trigonal Rb₂LiTiCl₆(101̄0) in #164, 18.1 Å film by DFT-PBEsol → work function Φ 3.38 eV
orthorhombic Y₂ScInN₄ in #25 by DFT (r2SCAN) → mh* (harmonic average over directions) 0.395 m₀
trigonal ZrTa₂SiC₄(112̄0) in #156, 5.0 Å film by DFT-PBEsol → work function Φ 3.74 eV
Ca2Pt3InGa4 in C222, Zn substituting for Ga (site 1 of 3), 1 in 12 by DFT (r2SCAN) → substitutional energy 0.36 eV
hexagonal ZrAuCu(112̄0) in #187, 11.2 Å film by HISS → density of states within about 0.2 eV of the Fermi energy 0.619 states/eV per atom
monoclinic Hf₅C₄N(100) in #12, 9.4 Å film by DFT (r2SCAN) → density of states within about 0.2 eV of the Fermi energy 0.429 states/eV per atom
monoclinic Sr₂PdGe₂(010) in #12, 8.8 Å film by DFT-PBEsol → work function Φ 3.05 eV
orthorhombic Ca₂CuNiSi₄ in #44 by hybrid DFT (HSE06) → heat of formation -0.40 eV/atom